{"compound": "monoclinic europium orthosilicate", "method": "r2SCAN", "density [g cm⁻³]": 6.80, "formation energy ΔEcp relative to the most competing phases [meV atom⁻¹]": -53, "cohesive energy Ec [eV/atom]": 6.14, "observed": "density = 6.67 g/cm³ (monoclinic, single crystal, 293 K)"}
{"compound": "Nb2Sn2Ti2GaScO16", "space_group": "P2, No. 3", "system": "(10-1)-oriented surface", "method": "r2SCAN", "remark": "perhaps lowered by a distortion", "surface energy σ [J/m^2]": 1.31}
{"compound": "BiSnPt2", "space_group": "P-6m2, No. 187", "method": "r2SCAN", "density [g cm⁻³]": 13.79, "formation energy ΔEcp relative to the most competing phases [meV atom⁻¹]": 26, "cohesive energy Ec [eV/atom]": 4.64, "N(EF) [per eV per atom]": 0.37}
{"compound": "MoBO4", "space_group": "I4_1/amd, No. 141", "method": "r2SCAN+U", "G [GPa]": 134, "E [GPa]": 343}
{"compound": "Al2Ca3C2O2", "space_group": "R-3m, No. 166", "method": "HSE06", "formation energy from the elements [eV/atom]": -1.48}
{"compound": "AlInMgS4", "space_group": "Imma, No. 74", "method": "r2SCAN+rVV10", "volume per atom [Å^3/atom]": 20.2}
{"compound": "PdZnO3", "space_group": "R3c, No. 161", "method": "HSE06", "theoretical smallest valence-to-conduction band separation at the same k-point [eV]": 1.70}
{"compound": "Mn2HS", "space_group": "Cmcm", "method": "r2SCAN", "density [g cm⁻³]": 4.21, "formation energy ΔEcp relative to the most competing phases [meV atom⁻¹]": 130, "cohesive energy Ec [eV/atom]": 3.39, "N(EF) [per eV per atom]": 0.17}